Simulation summary

amorphous InGaZnO4, O atom (bonded to 2 In and 1 Ga; 3.83 Å from the defect) at interstitial H (charge -1; as H on metal; nearest metals Zn at 1.7 Å, Ga at 1.7 Å, Ga at 3.1 Å, In at 3.4 Å and In at 3.4 Å); DFT-r2SCAN (remark: such values missed their lab check; a learned potential made the glass; usually not the lowest form at this charge; includes a lasting rearrangement of the glass); ¹⁷O NMR quadrupolar coupling parameter C_Q 5.19 MHz; EFG asymmetry parameter η 0.30
monoclinic ZrO2 in P21/c, Al on Zr's site, charge +1, spin 1, about C1 symmetry, nucleus: O with 1 Al at 2.00 Å and 3 Zr at 2.13 to 2.36 Å, 2.89 Å from the atom with the most spin; DFT-HSE06 (remark: a lower, rearranged state exists); ¹⁷O A_iso -3.24 MHz; anisotropic part b of the ¹⁷O hyperfine interaction (A∥ = a_iso + 2b) -3.10 MHz; ¹⁷O CQ -1.34 MHz; EFG asymmetry parameter η 0.81; integrated spin magnetization in the atom's Voronoi volume 0.043 electrons; spin-up minus spin-down s occupation in the atom's PAW sphere 0.001 electrons
silicon (Si), substitutional Be dopant, -2 charge state, 1 × 10²⁰ defects per cm³, excluding phonon scattering by free carriers; HSE06 (partly with r2SCAN force constants) + T-matrix and Boltzmann transport (remark: the same calculation in r2SCAN missed its lab check on dopants that give free carriers); mean phonon scattering rate at 1 THz due solely to defect-induced IFC changes 0.018 ns⁻¹; mean phonon scattering rate at 1.5 THz due solely to defect-induced IFC changes 0.095 ns⁻¹; mean phonon scattering rate at 2 THz due solely to defect-induced IFC changes 0.32 ns⁻¹; mean phonon scattering rate at 3 THz due solely to defect-induced IFC changes 2.8 ns⁻¹; mean phonon scattering rate at 4 THz due solely to defect-induced IFC changes 22 ns⁻¹; mean phonon scattering rate at 6 THz due solely to defect-induced IFC changes 27 ns⁻¹
freestanding (111)-oriented HfO2 thin film 3 cation layers thick, cut from the ferroelectric orthorhombic Pca2_1 phase, polar axis along c, in-plane lattice parameters relaxed, areas refer to the as-cut cell, clean surfaces; HSE06 on r2SCAN+rVV10 geometries (remark: not checked against measurements); energy of the uncleaved crystal above the bulk monoclinic phase (space group P21/c) 72.4 meV per cation; difference in vacuum energy level, positively poled face minus negatively poled face -1.47 eV
the reaction cyclo[CCHCH(O)CHCH]* → cyclo[CCCH(O)CHCH]* + H* on Ru(10-11); r2SCAN+rVV10//rev-vdW-DF2 (remark: the same calculation in rev-vdW-DF2 missed its lab check); forward barrier Ea,fwd, referenced to the adsorbed reactant 0.88 eV
gaseous SO2H2⁺, doublet, cation of: dihydridodioxosulfur; ωB97X-D3(BJ) (remark: the ion is at best metastable); S Hirshfeld charge 0.68 e; Hirshfeld q_min(O) -0.14 e; most positive Hirshfeld charge on a single O atom 0.07 e; charge on each hydrogen atom by Hirshfeld partitioning 0.19 e; Hirshfeld spin population ρ_spin(S) 0.09; minimum O atomic spin population (Hirshfeld) -0.01
the reaction HCN* → CN* + H* on Al-terminated Al3Ta(110); optB88-vdW//rev-vdW-DF2 (remark: not checked against measurements); reaction energy for separately adsorbed reactants and products 0.43 eV
AlCu4 in P213; rev-vdW-DF2; highest phonon wavenumber, LO-TO splitting not included 356 cm-1; ZPE 0.033 eV atom⁻¹; vibrational contribution to the molar entropy at 298 K, per mole of formula units 164.1 J/(mol K)